DFT results

Calculations on Co2NbGe2 (P4/mbm) with revTPSS (remark: doubtful) yield a density of states within about 0.2 eV of the Fermi energy of 0.789 states/eV per atom. With vdW-DF3-opt1, we obtain for laitakarite (Bi4Se3) (+2% biaxial strain in the (10-10) plane) a strain energy per atom of 3.123 meV/atom and a mean in-plane normal stress in the tension-positive convention of 0.987 GPa. With DFT-PBEsol, we obtain for USbBi (P4/nmm) (+1.2% biaxial strain in the (001) plane) a net spin moment of 0.00 μ_B/atom. Calculations on Cr2PdTe6 (P-31m) (+1% uniaxial strain along [11-20]) with r2SCAN+rVV10 yield a computed band gap of 0.00 eV. Calculations on PdNi2Sn (P4/mmm) with DFT-PBEsol yield a density of states within about 0.2 eV of the Fermi energy of 0.595 states/eV per atom, an average band velocity magnitude at EF of 1.691 10⁵ m/s, a polycrystalline shear modulus in the Voigt-Reuss-Hill approximation of 78.83 GPa, a Young's modulus E in the Hill approximation of 207.0 GPa, a stiffness matrix element C11 of 268.8 GPa and a stiffness matrix element C12 of 146.3 GPa. With HSEsol, we obtain for Mg2Ti2Ir2InAl (P-4m2) (-0.5% biaxial strain in the (001) plane) a computed smallest direct gap of 1.513 eV and a median energy of optical transitions of 3.216 eV. Calculations on B3N2P (Fmm2) (at 1 GPa) with DFT (LDA) yield an average volume per atom of 10.8 Å³ per atom. Calculations on Au2CdGeTe4 (I-42m) with DFT-PBEsol yield a computed band gap of 0.00 eV.